Computed values

Compound; Space group; Case; Theory; Remark; Result
3C-SiC:Sb (F-43m, 1.56% of C sites, [Sb] = 7.6×10²⁰ cm⁻³); -; neutral dopants in a periodic supercell, undoped r2SCAN lattice parameters, without SOC; r2SCAN meta-GGA; the same calculation in HSE06 missed its lab check; "electron optical effective mass 0.341 m_e; ωp (unscreened) 1.75 eV"
OH-terminated amorphous SiO2 (4.1 OH nm⁻²); -; methylsilane adsorbed, cell footprint 1.45 nm²; transition-state theory on HSE06-D3(BJ)//r2SCAN+rVV10; "not checked against measurements; one patch of a glass that a learned potential made; the slab has a lower form"; "Arrhenius activation energy of molecular desorption at 250 °C 0.49 eV; log10 k_des (k_des in s⁻¹) for desorption of the intact molecule at 150 °C 9.2; log10 k_des (k_des in s⁻¹) for desorption of the intact molecule at 250 °C 10.3; log10 k_des (k_des in s⁻¹) for desorption of the intact molecule at 350 °C 11.0; log10 k_des (k_des in s⁻¹) for desorption of the intact molecule at 450 °C 11.5"
HBr adsorption on Ge(100)-2×1 with a single H on each atom of every dimer; -; molecularly adsorbed at 0.78 per nm²; r2SCAN+rVV10; -; "surface deformation energy 0.01 eV; ΔE_def of the adsorbate 0.00 eV; interaction energy of the deformed adsorbate and surface -0.22 eV; nonlocal vdW term of the adsorption energy -0.14 eV; zero-point vibrational energy difference upon adsorption 0.02 eV; top harmonic vibrational wavenumber of the adsorbate 2411 cm⁻¹"
surface step Al(CH3)2ClF* + TiF3* → Ti(CH3)F3* + Al(CH3)ClF* on the aluminum-terminated (110) face of Al3Ti; -; -; harmonic transition-state theory on r2SCAN+rVV10//rev-vdW-DF2; "the same calculation in rev-vdW-DF2 missed its lab check on barriers; may include the slab's own magnetism; a lower minimum lies just before the saddle"; "log10 of the forward rate constant in s⁻¹ at 200 °C, per site at unit coverages -0.8; log10 of the forward rate constant in s⁻¹ at 300 °C, per site at unit coverages 1.5; log10 of the forward rate constant in s⁻¹ at 400 °C, per site at unit coverages 3.2"
Ru(EtCp)2 adsorbed on chlorinated monoclinic HfO2(-111), with 2.3 terminal Cl and 6.9 bridging Cl per nm²; -; coverage 0.76 per nm², intact; r2SCAN+rVV10; -; "net atoms-in-molecules (Bader) charge on the adsorbate 0.01 e; adsorption-induced change in vacuum level, ΔE_vac -0.13 eV"
O solute occupying an interstice in the Σ9 (114)/[1-10] symmetric tilt GB of bcc W; -; 1 O per 0.21 nm² of GB, tension ⊥ GB, 0 K, fixed lateral cell, 34-site bicrystal, min. lateral size 4.5 Å, GB–GB distance 13 Å; RPBE; "not checked against measurements; a rearranged structure's, as its atoms slid first; usually a few % past an instability"; theoretical strength σth (maximum normal stress in tension) 24.8 GPa
gaseous InMeBr2; -; name: dibromo(methyl)indium; B2GP-PLYP-D3(BJ)//ωB97X-D3(BJ); not checked against measurements; "ionization energy without geometry relaxation 10.17 eV; first adiabatic ionization energy 9.49 eV; vertical EA 0.34 eV; electron affinity E(optimized neutral) − E(optimized anion) 1.64 eV; negative-ion vertical detachment energy 2.59 eV"
monoclinic Al7GaN8; #8; Sb replacing Ga (Sb_Ga), ordered phase of the alloy; r2SCAN with HSE06 band edges; "an unsure finite-size correction; a charge may not be stable; the host's gap may be too narrow"; "E(2+/1+) - E_VBM 3.12 eV; E_CBM - E(2+/1+) 2.11 eV"
clean InP(110) surface; -; reaction Mg (adatom) + In (top layer) → Mg (top layer) + In (adatom) (an adatom's exchange into the top layer), cell cross-section 1.47 nm² parallel to the surface; rev-vdW-DF2//r2SCAN+rVV10; "not checked against measurements; its electronic state is in doubt"; "ΔE‡ 0.73 eV; activation energy of the reverse reaction 1.44 eV; overall activation energy, largest rise from any state to a later one 0.81 eV"
*CH3NH2 → *CH3NH + *H on t-MoSi2(112) (tetragonal phase, Si-terminated); -; -; rev-vdW-DF2; not checked against measurements; energy of reaction with all species adsorbed separately -0.46 eV
gas-phase reaction Ru(EtCp)(dmpd) + Si(OH)4 → Ru(OSi(OH)3)(EtCp) + Hdmpd; -; "second reactant: a molecular model of a silanol, in a model with no Si-H; surface modeled: silica; Hdmpd: 2,4-dimethyl-1,3-pentadiene, dmpd: 2,4-dimethylpentadienyl"; ωB97X-D3(BJ); the new group bends back onto the metal, which a surface may not allow; "new Ru–O bond length in the first product 2.04 Å; Mayer bond order of the first product's new ruthenium–oxygen bond 0.49; Hirshfeld charge of Ru in the first product 0.37 e"
monoclinic gallium oxide; -; Ge replacing Ga (Ge_Ga), tetrahedrally coordinated Ga site, q = +1, defect density 1e20 cm⁻³, at 300 K, within the relaxation time approximation, without free-carrier scattering; PBEsol (partly with r2SCAN force constants) + T-matrix and Boltzmann transport; "the same calculation in r2SCAN missed its lab check on dopants that give free carriers; the defect's scattering is probably a little low"; "phonon frequency f_50 at 50% of the accumulated κph 2.2 THz; phonon mean free path at 50% cumulative thermal conductivity 74 nm"
pristine Ru(0001); -; ordered monolayer of the thiol C12H23F3S (R-SH → RS* + ½ H2, R = 12,12,12-trifluorododecyl), 1-molecule cell, 3.97 molecules/nm²; optB88-vdW on rev-vdW-DF2 geometries; "not checked against measurements; noisy by about 0.05 eV"; Φ_bare 5.32 eV
pristine Ta(110); -; ordered monolayer of the thiol C10H5F17S (R-SH → RS* + ½ H2, R = 1H,1H,2H,2H-perfluorodecyl); BEEF-vdW on rev-vdW-DF2 geometries; this kind of calculation missed its lab check; packing density with the lowest energy per molecule among 2.61, 3.26 and 3.72 3.26 molecules/nm²
regular Ge–Ge bond near the Ge(001)/GeO2 interface; -; 1.1 Å into the Ge from interface 1, at a site bonded to 3 Ge + 1 O; HISS; "one site in one model; shallow levels aren't counted"; q for all EF within the Ge band gap 0.00 e
the reaction CH3C(CH)CH* → CH3CCH* + CH* on Mo(321); -; -; RPBE//rev-vdW-DF2; -; activation energy from the adsorbed reactant 0.84 eV
an O vacancy near the interface of SiO2 on the polar faces of 4H-SiC; -; 1.7 Å into the amorphous SiO2 from interface 2, the C face, (000-1), of 4H-SiC against SiO2, at a site bonded to 2 Si; HISS; "one site in one model; shallow levels aren't counted"; "equilibrium charge state for EF = E_VBM of 4H-SiC 2 e; stable charge state for EF at the 4H-SiC conduction band minimum -1 e"
gas-phase ion-pair formation e⁻ + AlCl(NMe2)2 → AlCl(NMe2)⁺ + NMe2⁻ + e⁻; -; -; PBE0-D3(BJ)//ωB97X-D3(BJ); not checked against measurements; thermochemical threshold Eth(0 K) 10.47 eV
bare Cu(111); -; ordered monolayer of the amine C10H6F17N (R-NH2 → RNH2*, R = 1H,1H,2H,2H-perfluorodecyl), 2.6 molecules per nm², 1 per cell; optB88-vdW on rev-vdW-DF2 geometries; "not checked against measurements; noisy by about 0.05 eV"; Φ_bare 5.09 eV
tetragonal (P42/nmc) Hf0.25Zr0.75O2; -; stress-free, one quasi-random Zr24Hf8O64 cell; r2SCAN+rVV10; -; "Hf effective coordination number 6.6; mean Hf bond length 2.143 Å; Zr effective coordination number 6.7; mean Zr bond length 2.155 Å; O effective coordination number 3.3; mean O bond length 2.152 Å"
gas-phase dissociative ionization e⁻ + MoCp → Mo + Cp⁺ + 2 e⁻; -; -; ωB97M-V//ωB97X-D3(BJ); not checked against measurements; thermochemical threshold Eth(0 K) 10.69 eV
Si(100)-(2×1), with one H on each dimer atom; -; "surface Si atom (bonded to H and 2 Si, and to O of the adsorbate; level with the adsorbate-free surface's top heavy atom) beside reacted SOCl2 (split into ClOS (on Si) and Cl (on Si)), coverage 0.85 per nm²"; PBEsol ΔSCF on r2SCAN+rVV10 geometries; "its lab check passed, but had no case like this; other products may be lower"; "Si 2p3/2 BE (vs. E_vac of the adsorbate-free surface, one-point calibration to experiment) 104.94 eV; Si 2p3/2 binding energy shift relative to the substrate peak 0.95 eV"
low-density a-InGaZnO4 (ρ = 5.53 g/cm³); -; "O vacancy (charge +1; the missing O was bonded to 2 In and 1 Ga; nearest metals In at 2.0 Å, In at 2.2 Å, Ga at 2.8 Å, Zn at 3.8 Å and Zn at 4.0 Å)"; HSE06 on r2SCAN geometries; "not checked against measurements; a learned potential made the glass; this form is never the stable one in HSE06"; "standard deviation of the full EPR spectrum due to In, Ga and H hyperfine splittings 398.2 mT; rms width of the whole ESR spectrum from In, Ga and H hyperfine coupling with the dominant nucleus omitted 72.4 mT; fractional spin participation ratio in a supercell of approximately 170 atoms 0.036"
carbon-doped oxide (SiCOH) with two CH3 for every three Si (amorphous Si27C18O45H54 model); -; reaction Si-CH3 + NH3 → Si-NH2 + CH4 of one molecule with one Si-CH3 bond, one bond chosen for a low TS, 1.83 Å long, coordination 3 O + 1 C at the attacked Si and 3 H + 1 Si at the leaving C, angles to the bond at that C 110°, 110°, 113°; r2SCAN+rVV10; "this method missed its lab check on reaction energies; the glass is a bond-switching model"; "free energy change of the reaction at 25 °C with the by-product evolved as gas and every gaseous species at 1 bar -0.70 eV; free energy change of the reaction at 400 °C with the by-product evolved as gas and every gaseous species at 1 bar -0.66 eV; free energy change of the reaction at 900 °C with the by-product evolved as gas and every gaseous species at 1 bar -0.61 eV"
gas-phase dissociation SnH2Me⁺ → SnHMe + H⁺; -; -; ωB97M-V//ωB97X-D3(BJ); not checked against measurements; energy change on dissociation at 0 K 8.39 eV
additional silver atom in the amorphous Na2Si2O5 matrix; -; q = +1, mean over supercells; r2SCAN meta-GGA; a learned potential made the glass; "Ag Bader charge, initial configuration of migration 0.57 e; N↑ − N↓ in the initial state of migration 0 μ_B; Ag nearest-neighbor distance before migration 2.17 Å; distortion energy of the amorphous matrix in the initial state of migration 0.94 eV"
a-InGaZnO (In:Ga:Zn = 2:1:3); -; "In atom (bonded to 5 O; 3.60 Å from the defect) at an O vacancy holding one H (charge +1; as H on metal; the missing O was bonded to 2 In and 1 Zn; nearest metals Zn at 1.8 Å, In at 2.0 Å, In at 2.3 Å, In at 3.3 Å and Zn at 3.5 Å)"; r2SCAN meta-GGA; "not checked against measurements; a learned potential made the glass; without the cell's charged background, about 0.2 eV higher per unit of positive charge; with the core hole its sign may differ"; "initial-state ΔBE(In 1s) vs. the In mean in the defect-free film -0.08 eV; initial-state In 1s core-level binding energy shift relative to the same atom in the defect-free structure 0.06 eV"
gaseous WOF3(NHMe2); -; name: (dimethylamine)trifluorooxotungsten; ωB97M-V//ωB97X-D3(BJ); not checked against measurements; first adiabatic ionization energy 7.29 eV
Al-doped polar orthorhombic Hf0.5Zr0.5O2 (Pca2₁) with Al on 6.25% of cation sites and charge-compensating vacancies on 1.56% of O sites; -; ε = -1% (biaxial), (111) film, Hf15Zr15Al2O63 SQS supercell, uniform P reversal along the tetragonal-mediated path; DFT (PBEsol); "not checked against measurements; the tetragonal structure is distorted"; "polarization reversal barrier 38.0 meV per formula unit; energy of the switched state relative to the initial state, with the dopant sites unchanged 31.8 meV per formula unit; c-axis spontaneous polarization, half the polarization change on switching 44.5 μC/cm²"
gas-phase reaction SiMe3(CH2tBu) → SiMe3 + CH2tBu; -; -; a collision-limit estimate on r2SCAN-D4//PBE0-D3(BJ); not checked against measurements; "upper-limit estimate of log10(k∞ / s⁻¹) at T = 200 °C -16.5; upper-limit estimate of log10(k∞ / s⁻¹) at T = 300 °C -10.1; upper-limit estimate of log10(k∞ / s⁻¹) at T = 400 °C -5.5"
S in place of one Si atom 3.0 Å below the Co/Si-terminated CoSi(100) surface; -; -; RPBE on rescaled rev-vdW-DF2 geometries; the same calculation in rev-vdW-DF2 missed its lab check on pure metals; energy of the impurity at this site relative to the same kind of site 4.4 Å deep (negative means more stable here) -0.20 eV
antifluorite dirhodium phosphide; -; r2SCAN-optimized geometry; DFT (PBEsol); -; ρ₀ × λ, isotropic constant electron mean free path 9.60 ×10⁻¹⁶ Ω m²